tetragonal AgInSe$_2$ (space group P4$_2$/m), -0.5% uniaxial strain along [100] by HLE17 -> hole mass (harmonic mean over directions) 1.603 m_e
triclinic C$_2$H$_{18}$HgN$_2$O$_{12}$S$_2$ (space group P$\bar{1}$), at 1 GPa by r2SCAN+D3(BJ) (remark: doubtful) -> hole mass (harmonic mean over directions) 3.449 m_e
SnSeO (space group P31) by GLLB-SC -> hole mass (harmonic mean over directions) 1.449 m_e
rhombohedral CuGaSi$_2$O$_6$ (space group R3), +2% biaxial strain in the (0001) plane by DFT-r2SCAN (remark: doubtful) -> hole mass (harmonic mean over directions) 4.314 m_e
triclinic C$_7$H$_8$O$_2$Te (space group P$\bar{1}$), at 1 GPa by r2SCAN+D3(BJ)-ATM (remark: doubtful) -> hole mass (harmonic mean over directions) 1.663 m_e
O1-NiO$_2$ (space group P$\bar{3}$m1) by r2SCAN+rVV10 (remark: doubtful) -> hole mass (harmonic mean over directions) 3.359 m_e
triclinic C$_6$H$_4$F$_4$Br$_2$P$_2$ (space group P$\bar{1}$) by r2SCAN+D3(BJ) -> hole mass (harmonic mean over directions) 2.458 m_e
triclinic C$_4$H$_8$N$_2$O$_2$Te (space group P$\bar{1}$) by rVV10 -> hole mass (harmonic mean over directions) 2.113 m_e
BaAg2HfSe4 (space group I222) by DFT-r2SCAN -> hole mass (harmonic mean over directions) 0.364 m_e, shear modulus (Hill average) 11.05 GPa, Young's modulus (Hill average) 29.80 GPa, Poisson's ratio (Hill average) 0.349, longitudinal speed of sound in a polycrystal 2.772 km/s
rhombohedral CaBi$_2$HfO$_6$ (space group R3) by DFT-r2SCAN (remark: doubtful) -> hole mass (harmonic mean over directions) 2.784 m_e
monoclinic ScInSe$_3$ (space group P2$_1$/m) by DFT (LDA) -> hole mass (harmonic mean over directions) 0.416 m_e
trigonal Nb$_3$TeBr$_7$ (space group P3m1), on the lattice of Nb3TeI7 by DFT (LDA) (remark: doubtful) -> hole mass (harmonic mean over directions) 3.537 m_e
tetragonal Zr$_3$TiO$_8$ (space group I$\bar{4}$2m) by optB88-vdW -> hole mass (harmonic mean over directions) 1.651 m_e
triclinic C$_5$H$_4$P$_2$O$_3$Te$_2$ (space group P$\bar{1}$) by DFT (LDA) -> hole mass (harmonic mean over directions) 1.098 m_e
tetragonal GaScB$_2$N$_4$ (space group I$\bar{4}$m2) by DFT-PBEsol -> hole mass (harmonic mean over directions) 0.584 m_e
triclinic C$_6$H$_6$BIO$_2$ (space group P$\bar{1}$) by HSE06+D3 (remark: doubtful) -> hole mass (harmonic mean over directions) 4.295 m_e
orthorhombic K$_2$CdGeSe$_3$S (space group Cmc2$_1$) by DFT-r2SCAN (remark: doubtful) -> hole mass (harmonic mean over directions) 0.920 m_e
tetragonal KAlSe$_2$ (space group I$\bar{4}$2d) by DFT-PBEsol -> hole mass (harmonic mean over directions) 0.659 m_e, elastic constant C11 67.60 GPa, elastic constant C12 23.26 GPa, elastic constant C13 19.52 GPa, elastic constant C33 22.71 GPa
monoclinic Cs$_4$Pb$_4$I$_3$Cl$_9$ (space group Pm), +3% biaxial strain in the (100) plane, other dimensions held by DFT-r2SCAN -> hole mass (harmonic mean over directions) 2.005 m_e, energy relative to the unstrained cell 5.577 meV/atom, mean in-plane stress, positive in tension 0.852 GPa
rhombohedral Lu$_3$IrO$_6$ (space group R$\bar{3}$) by DFT-r2SCAN (remark: doubtful) -> hole mass (harmonic mean over directions) 2.344 m_e
rhombohedral Au$_3$VSSe$_3$ (space group R3m) by DFT-r2SCAN -> hole mass (harmonic mean over directions) 0.451 m_e, shear modulus (Hill average) 15.24 GPa, Young's modulus (Hill average) 39.97 GPa, elastic constant C11 53.77 GPa, elastic constant C12 23.61 GPa
tetragonal Ga$_4$AlAs$_5$ (space group I$\bar{4}$), +1% biaxial strain in the (001) plane by DFT-PBEsol -> hole mass (harmonic mean over directions) 0.090 m_e, energy relative to the unstrained cell 1.447 meV/atom, mean in-plane stress, positive in tension 1.062 GPa
triclinic C$_6$H$_6$N$_4$O$_2$ (space group P$\bar{1}$), +2% biaxial strain in the (100) plane by HISS (remark: doubtful) -> hole mass (harmonic mean over directions) 4.726 m_e
tetragonal Na$_2$TlCl$_5$ (space group I4mm) by DFT-r2SCAN (remark: doubtful) -> hole mass (harmonic mean over directions) 4.562 m_e